Compound, System, Theory, Remark, Result
removal of CO from gaseous CoCl(CO)3 to leave CoCl(CO)2, -, r2SCAN-D4//ωB97X-D3(BJ), not checked against measurements; a ground state's spin is unsure, bond dissociation energy at 0 K 1.22 eV
AlHCl2* → AlHCl* + Cl* on Ru(0001), -, RPBE//rev-vdW-DF2, this method puts whole depositions too far uphill, reaction energy (each species adsorbed separately) -0.24 eV
amorphous Al2O3 with 7.2×10¹⁴ OH/cm², "reaction O-H* + Mo(MeCp)(CO)2(NO) → O-Mo(CO)2(NO)* + MeCpH (Mo(MeCp)(CO)2(NO) = dicarbonyl(methylcyclopentadienyl)(nitrosyl)molybdenum) at a full inhibitor layer of bis(dimethylamino)dimethylsilane (bound by SiMe2(NMe2)2 + H* → SiC4H12N* + C2H7N; 1.8 per nm²), surface cell area 1.11 nm², p = 10 Pa", transition-state theory on HSE06-D3(BJ)//r2SCAN+rVV10, not checked against measurements; an unconfirmed saddle; one patch of a glass that a learned potential made; the slab has a lower form; with estimated vibrations, "log10 of the net rate per site in s⁻¹, ignoring competing reactions (150 °C) -22.4; log10 of the net rate per site in s⁻¹, ignoring competing reactions (250 °C) -18.6; log10 of the net rate per site in s⁻¹, ignoring competing reactions (350 °C) -15.9"
interstitial In atom in porous organosilicate glass (SiCOH) with two methyls per three Si atoms, "charge: +1, configurational average over supercells", DD-PBE0 on r2SCAN geometries, not checked against measurements; the glass is a bond-switching model, barrier to migrate 10 Å from its lowest site 0.37 eV